Relaxed structures from a DFT study of Cl on Se's site next to interstitial H in ZnSe (F-43m)

They can include metastable forms, forms that only their symmetry keeps from distorting, and reference structures, such as a clean host or a free molecule. Many lattices were held, and may come from another functional. Learned potentials proposed many of the starting structures, and made any amorphous part.

A supercell with the defect (1 Cl, 1 H, 107 Se and 108 Zn atoms), relaxed in r2SCAN:
217
Lattice="0 16.9995 0 -16.9995 0 0 0 0 16.9995" pbc="T T T"
Zn -2.829 2.83 0.002
Zn -0.003 5.671 0.002
Zn -11.335 11.336 0.002
Zn -8.497 14.164 0.003
Zn -0.231 11.562 0.283
Zn -2.612 13.94 0.276
H -1.416 12.753 0.488
Se -15.571 1.419 1.412
Se -9.912 1.419 1.407
Se -4.246 1.408 1.409
Se -7.085 4.245 1.408
Se -1.416 4.25 1.417
Se -12.747 4.253 1.407
Se -15.585 7.091 1.41
Se -9.92 7.08 1.407
Se -4.261 7.08 1.413
Se -12.757 9.919 1.41
Se -7.085 9.904 1.413
Se -9.916 12.75 1.417
Se -12.746 15.595 1.413
Se -7.074 15.579 1.409
Se -1.465 9.838 1.49
Se -4.324 12.698 1.49
Se -15.506 12.797 1.491
Se -1.368 15.656 1.489
Zn -14.158 0.008 2.84
Zn -8.493 0.003 2.82
Zn -16.995 2.833 2.829
Zn -11.327 2.842 2.824
Zn -5.668 2.826 2.819
Zn -14.159 5.672 2.819
Zn -8.505 5.659 2.824
Zn -2.84 5.664 2.83
Zn -11.34 8.496 2.82
Zn -5.675 8.492 2.841
Zn -8.5 11.327 2.83
Zn -11.334 14.17 2.831
Zn -2.841 0.033 2.863
Zn -16.992 8.463 2.867
Zn -14.13 11.324 2.866
Zn -2.871 11.289 2.875
Zn -16.957 14.207 2.872
Zn -5.7 14.172 2.863
Se -12.738 1.428 4.249
Se -7.084 1.418 4.244
Se -9.916 4.25 4.25
Se -4.259 4.245 4.24
Se -15.574 4.253 4.241
Se -12.747 7.081 4.245
Se -7.094 7.071 4.249
Se -9.919 9.908 4.241
Se -1.415 12.75 4.231
Se -9.912 15.591 4.24
Se -1.408 1.437 4.269
Se -1.426 7.061 4.27
Se -15.578 9.912 4.256
Se -4.279 9.886 4.296
Se -7.103 12.741 4.269
Se -12.728 12.758 4.271
Se -15.552 15.612 4.296
Se -4.253 15.586 4.255
Zn -16.994 0.022 5.687
Zn -11.322 0.007 5.662
Zn -5.672 0.003 5.665
Zn -14.157 2.844 5.663
Zn -8.499 2.832 5.666
Zn -2.839 2.845 5.668
Zn -16.994 5.654 5.67
Zn -11.335 5.665 5.665
Zn -5.675 5.654 5.662
Zn -14.161 8.495 5.667
Zn -8.51 8.491 5.664
Zn -2.842 8.478 5.689
Zn -11.321 11.328 5.666
Zn -5.69 11.326 5.689
Zn -0.006 11.338 5.656
Zn -14.144 14.173 5.688
Zn -8.509 14.172 5.668
Zn -2.827 14.159 5.654
Se -15.571 1.44 7.095
Se -9.911 1.421 7.09
Se -4.257 1.425 7.078
Se -7.087 4.245 7.09
Se -1.416 4.249 7.082
Se -12.746 4.254 7.089
Se -15.574 7.073 7.079
Se -9.921 7.079 7.09
Se -4.262 7.059 7.095
Se -12.74 9.908 7.079
Se -7.106 9.903 7.095
Se -1.415 9.912 7.077
Se -15.579 12.748 7.078
Se -9.916 12.75 7.082
Se -4.253 12.75 7.077
Se -12.726 15.595 7.095
Se -7.092 15.591 7.078
Se -1.417 15.587 7.077
Zn -14.149 0.018 8.497
Zn -8.496 0.005 8.51
Zn -2.837 0.007 8.484
Zn -11.327 2.838 8.504
Zn -5.671 2.83 8.507
Zn -16.989 2.86 8.504
Zn -2.842 5.639 8.504
Zn -14.161 5.67 8.509
Zn -8.505 5.663 8.505
Zn -16.994 8.492 8.484
Zn -11.335 8.495 8.51
Zn -5.683 8.482 8.498
Zn -14.158 11.328 8.486
Zn -8.526 11.323 8.502
Zn -2.842 11.324 8.488
Zn -16.992 14.174 8.487
Zn -11.306 14.176 8.503
Zn -5.674 14.17 8.487
Se -12.74 1.426 9.929
Se -7.08 1.413 9.932
Se -1.425 1.442 9.891
Se -9.916 4.25 9.93
Se -4.255 4.235 9.936
Se -15.577 4.265 9.937
Se -12.752 7.086 9.933
Se -7.093 7.074 9.929
Se -1.408 7.057 9.891
Se -15.571 9.905 9.896
Se -9.931 9.911 9.937
Se -4.262 9.905 9.899
Se -12.724 12.741 9.891
Se -1.416 12.75 9.893
Se -7.109 12.758 9.891
Se -15.571 15.594 9.898
Se -9.901 15.588 9.936
Se -4.261 15.595 9.896
Zn -16.986 0.048 11.281
Zn -11.322 0.009 11.346
Zn -14.157 2.844 11.345
Zn -8.499 2.83 11.345
Zn -11.335 5.668 11.347
Zn -5.676 5.654 11.346
Zn -14.172 8.504 11.35
Zn -8.511 8.49 11.345
Zn -2.848 8.451 11.28
Zn -16.995 11.328 11.29
Zn -5.715 11.32 11.281
Zn -14.118 14.18 11.283
Zn -2.837 14.172 11.289
Zn -5.664 16.995 11.349
Zn -2.837 2.816 11.355
Zn -16.995 5.683 11.356
Zn -11.352 11.327 11.356
Zn -8.482 14.171 11.355
Se -15.58 1.42 12.747
Se -4.253 7.08 12.748
Se -7.086 9.914 12.748
Se -1.399 9.854 12.664
Se -15.521 12.733 12.666
Se -4.312 12.768 12.663
Se -12.746 15.586 12.748
Se -1.434 15.647 12.663
Se -9.905 1.415 12.769
Se -4.237 1.383 12.783
Se -7.082 4.238 12.769
Se -1.416 4.25 12.751
Se -12.752 4.263 12.77
Se -15.597 7.118 12.784
Se -9.928 7.085 12.769
Se -12.784 9.931 12.784
Se -9.916 12.749 12.75
Se -7.049 15.568 12.783
Zn -2.946 11.219 13.904
Zn -16.888 14.281 13.906
Zn -11.334 2.836 14.173
Zn -5.658 2.811 14.178
Zn 0.001 2.834 14.165
Zn -14.172 5.69 14.179
Zn -8.501 5.665 14.174
Zn -2.835 5.663 14.163
Zn -11.355 8.505 14.178
Zn -5.655 8.51 14.169
Zn -16.995 8.56 14.225
Zn -14.225 11.328 14.223
Zn -8.502 11.331 14.164
Zn -11.333 14.164 14.163
Zn -5.609 14.169 14.219
Zn -2.838 16.944 14.222
Zn -14.178 16.99 14.168
Zn -8.479 16.994 14.178
Cl -1.425 12.757 14.874
Se -12.756 1.409 15.578
Se -7.033 1.368 15.605
Se -1.415 1.416 15.578
Se -9.916 4.25 15.592
Se -4.247 4.248 15.583
Se -15.585 4.253 15.583
Se -12.799 7.133 15.606
Se -7.076 7.091 15.578
Se -1.417 7.085 15.578
Se -9.919 9.919 15.583
Se -4.215 9.951 15.564
Se -7.082 12.748 15.579
Se -12.751 12.751 15.58
Se -15.618 15.548 15.565
Se -9.913 15.579 15.583
Se -15.754 10.088 15.688
Se -4.082 15.415 15.684
Zn -16.996 0.016 16.993
Zn -11.327 0.002 16.995
Zn -14.164 2.837 16.995
Zn -8.478 2.811 16.989
Zn -11.355 5.687 16.986
Zn -5.67 5.662 16.996
Zn -8.505 8.497 16.995
Zn -2.838 8.483 16.992
Zn -14.265 8.596 16.98
Zn -5.683 11.328 16.994
Zn -14.151 14.172 16.993
Zn -5.572 16.903 16.979

A supercell with the defect (1 Cl, 107 Se and 108 Zn atoms, charge +1), relaxed in r2SCAN:
216
Lattice="0 16.9995 0 -16.9995 0 0 0 0 16.9995" pbc="T T T"
Zn -16.97 0.003 0.001
Zn -8.53 2.831 0.001
Zn -11.337 5.671 -0.001
Zn -5.666 5.696 0.002
Zn -14.168 8.5 -0.001
Zn -8.504 8.503 -0.001
Zn -16.996 11.328 -0.001
Zn -11.334 11.331 -0.001
Zn -2.833 14.136 0.002
Zn -14.164 14.163 -0.001
Se -15.571 1.417 1.416
Se -9.929 1.417 1.417
Cl -4.248 1.418 1.417
Se -7.08 4.247 1.397
Se -1.421 4.247 1.435
Se -12.75 4.252 1.416
Se -15.585 7.081 1.418
Se -9.915 7.082 1.415
Se -4.25 7.095 1.416
Se -12.75 9.916 1.417
Se -7.086 9.916 1.417
Se -1.414 9.916 1.416
Se -4.249 12.738 1.416
Se -15.584 12.751 1.415
Se -9.915 12.751 1.418
Se -12.75 15.581 1.417
Se -7.08 15.586 1.435
Se -1.419 15.586 1.397
Zn -8.53 0.001 2.831
Zn -16.971 2.834 2.831
Zn -11.343 2.838 2.839
Zn -14.162 5.669 2.835
Zn -8.506 5.673 2.837
Zn -2.837 5.698 2.832
Zn -16.996 8.503 2.832
Zn -11.333 8.5 2.834
Zn -5.672 8.507 2.839
Zn -14.164 11.333 2.836
Zn -8.503 11.329 2.834
Zn -2.83 11.324 2.841
Zn -5.665 14.138 2.83
Zn -16.993 14.16 2.836
Zn -11.338 14.161 2.835
Zn -14.158 16.994 2.838
Zn -5.769 2.936 2.937
Zn -2.73 16.895 2.937
Se -7.081 1.397 4.247
Se -1.419 1.436 4.247
Se -9.914 4.248 4.248
Se -4.229 4.246 4.247
Se -7.081 7.08 4.248
Se -15.583 9.917 4.25
Se -1.418 12.752 4.248
Se -15.585 15.585 4.248
Se -4.269 15.585 4.249
Se -12.75 1.416 4.252
Se -15.581 4.252 4.251
Se -12.749 7.083 4.25
Se -1.415 7.085 4.251
Se -9.916 9.915 4.25
Se -4.25 9.916 4.252
Se -12.751 12.75 4.25
Se -7.085 12.748 4.251
Se -9.918 15.581 4.251
Zn -11.336 -0.001 5.671
Zn -5.666 0.002 5.697
Zn -14.162 2.836 5.669
Zn -8.506 2.837 5.674
Zn -2.835 2.831 5.698
Zn -16.997 5.669 5.67
Zn -11.335 5.667 5.667
Zn -5.668 5.671 5.672
Zn -14.166 8.5 5.669
Zn -8.502 8.499 5.67
Zn -2.833 8.502 5.671
Zn -11.336 11.333 5.667
Zn -5.666 11.331 5.669
Zn 0.001 11.332 5.669
Zn -14.165 14.162 5.668
Zn -8.503 14.163 5.67
Zn -2.829 14.156 5.674
Zn -16.993 16.996 5.674
Se -15.585 1.418 7.081
Se -9.915 1.415 7.082
Se -4.25 1.417 7.096
Se -7.081 4.248 7.08
Se -12.749 4.25 7.083
Se -1.415 4.251 7.085
Se -15.583 7.083 7.083
Se -9.916 7.083 7.083
Se -4.249 7.081 7.081
Se -12.75 9.916 7.083
Se -7.084 9.915 7.083
Se -1.416 9.917 7.083
Se -9.917 12.749 7.083
Se -15.583 12.75 7.083
Se -4.252 12.751 7.082
Se -12.751 15.582 7.083
Se -7.086 15.581 7.086
Se -1.419 15.586 7.08
Zn -14.168 -0.001 8.501
Zn -8.504 -0.001 8.504
Zn -16.996 2.832 8.503
Zn -11.333 2.833 8.5
Zn -5.673 2.838 8.508
Zn -14.166 5.668 8.501
Zn -8.502 5.67 8.5
Zn -2.833 5.67 8.503
Zn -11.332 8.5 8.501
Zn -5.669 8.5 8.501
Zn 0.001 8.501 8.501
Zn -14.167 11.332 8.5
Zn -8.501 11.33 8.501
Zn -2.832 11.332 8.5
Zn -11.334 14.165 8.501
Zn -5.669 14.163 8.503
Zn 0.001 14.166 8.5
Zn -2.827 16.995 8.509
Se -12.75 1.417 9.916
Se -7.086 1.416 9.916
Se -1.414 1.417 9.916
Se -15.583 4.25 9.917
Se -9.916 4.25 9.916
Se -4.25 4.252 9.916
Se -12.75 7.083 9.916
Se -7.083 7.083 9.915
Se -1.416 7.083 9.917
Se -15.583 9.916 9.916
Se -9.917 9.916 9.916
Se -4.25 9.916 9.917
Se -12.75 12.75 9.916
Se -7.083 12.75 9.918
Se -1.416 12.75 9.915
Se -15.583 15.583 9.915
Se -9.916 15.583 9.917
Se -4.25 15.581 9.916
Zn -16.996 -0.001 11.329
Zn -11.334 -0.001 11.332
Zn -14.165 2.835 11.334
Zn -8.503 2.834 11.329
Zn -2.83 2.841 11.325
Zn -11.336 5.667 11.333
Zn -5.666 5.669 11.331
Zn 0.001 5.668 11.333
Zn -14.167 8.5 11.332
Zn -8.501 8.501 11.33
Zn -2.832 8.5 11.332
Zn -11.335 11.334 11.334
Zn -5.666 11.334 11.334
Zn 0.001 11.331 11.332
Zn -14.164 14.163 11.333
Zn -8.501 14.165 11.333
Zn -2.834 14.161 11.331
Zn -5.672 16.996 11.324
Se -4.25 1.416 12.738
Se -12.751 4.25 12.75
Se -7.084 4.251 12.748
Se -9.917 7.083 12.749
Se -12.75 9.916 12.749
Se -7.083 9.917 12.75
Se -1.416 9.915 12.75
Se -15.583 12.75 12.75
Se -12.749 15.583 12.75
Se -1.415 15.581 12.748
Se -15.584 1.415 12.751
Se -9.915 1.418 12.751
Se -1.418 4.248 12.752
Se -15.583 7.082 12.75
Se -4.251 7.082 12.751
Se -9.916 12.75 12.75
Se -4.249 12.751 12.751
Se -7.081 15.585 12.752
Zn -2.835 0.001 14.137
Zn -5.664 2.831 14.138
Zn -14.164 -0.001 14.164
Zn -16.994 2.836 14.161
Zn -11.338 2.834 14.162
Zn -14.165 5.667 14.163
Zn -8.502 5.67 14.164
Zn -2.831 5.672 14.158
Zn -11.334 8.501 14.166
Zn -5.668 8.503 14.163
Zn 0.001 8.499 14.167
Zn -14.164 11.333 14.164
Zn -8.501 11.333 14.165
Zn -2.834 11.33 14.161
Zn -16.997 14.164 14.164
Zn -11.334 14.163 14.163
Zn -5.671 14.158 14.159
Zn -8.507 16.996 14.161
Se -12.749 1.417 15.58
Se -7.08 1.436 15.586
Se -1.421 1.398 15.586
Se -15.585 4.248 15.585
Se -4.269 4.247 15.586
Se -9.918 4.252 15.581
Se -12.751 7.083 15.582
Se -7.085 7.086 15.581
Se -1.419 7.08 15.586
Se -15.583 9.915 15.582
Se -9.916 9.917 15.583
Se -4.25 9.917 15.581
Se -12.749 12.75 15.583
Se -1.415 12.748 15.581
Se -7.081 12.752 15.585
Se -15.582 15.581 15.581
Se -9.913 15.585 15.585
Se -4.231 15.586 15.586
Zn -2.735 2.932 16.9
Zn -5.769 16.9 16.9
Zn -14.158 2.837 16.995
Zn -16.994 5.673 16.996
Zn -2.827 8.508 16.995
Zn -5.672 11.324 16.996
Zn -8.507 14.161 16.995
Zn -11.341 16.994 16.994
